We ran DFT-HSE06 on NbTaW2Si2 (space group Fmm2) and found that its lowest zone-center optical phonon frequency (negative if imaginary) is 85.04 cm^-1.

We ran DFT-PBEsol on Cd4S3O (space group Cm) (remark: doubtful: the gap is so narrow that the bands may be inverted) and found that its direction-averaged hole mass m_h (harmonic mean) is 0.153 m_e.